Simulation summary

With r2SCAN, we obtain for monoclinic YDS (Y2Si2O7) [#11] (at T = 600 K) a cubic forces at classical thermal displacements percent of harmonic of 19, a four phonon percent of heat carrying phonons scattering of 7 and a tunnelling percent of conductivity of 14. Calculations on SnGeSe2 [Pmn21] (at 300 K) with r²SCAN+rVV10 yield a cubic forces at classical thermal displacements percent of harmonic of 21, a four phonon percent of heat carrying phonons scattering of 14 and a tunnelling percent of conductivity of 3. With r²SCAN+U, we obtain for monoclinic MgCo2V2O8 [#12] (at T = 600 K) a cubic forces at classical thermal displacements percent of harmonic of 21, a four phonon percent of heat carrying phonons scattering of 9 and a tunnelling percent of conductivity of 16. Calculations on MgSnP2 [I-42d] (at 300 K) with r2SCAN yield a cubic forces at classical thermal displacements percent of harmonic of 18, a four phonon percent of heat carrying phonons scattering of 7 and a tunnelling percent of conductivity of 1.